At the PBEsol level, ZrAgSi2 [P4/nmm] shows a density of states within about 0.4 eV of the Fermi energy of 0.403 states/eV per atom. According to HSE06, a gallium-on-zinc substitution in Ba3Zn2P4 [C2/m] (1-in-8 replacement) has a computed gap between the highest occupied and lowest unoccupied levels of 0.000 eV. At the PET-OMAD-S (machine-learned potential) level, Au5Ag2Cu [I4/mmm] shows a Hill-averaged shear modulus G_H of 32.70 GPa, a polycrystalline Young's modulus (Hill) of 91.21 GPa, a C11 of 173.3 GPa, a C12 of 135.0 GPa, a C13 of 126.6 GPa and a C33 of 174.7 GPa. According to PBEsol, Mg6Pd2Zn [P-3m1] has a mean atomic volume of 17.6 Å3/atom.